{"formula": "Y2RhPd", "sg": "I4/mmm", "xc": "DFT (r2SCAN)", "incompressibility [GPa]": 106}